Computed values

compound  space group  method  remark  BaSi2–BaGe2 mixing energy (P4332 endmembers as reference) [meV/atom]
ordered BaSi0.25Ge1.75  R3, No. 146  MS0  doubtful: it includes the strain energy of another functional's geometry  9.89